First-principles data

BaSeS3 in Pnma / r2SCAN+rVV10 / formation energy -1.02 eV/atom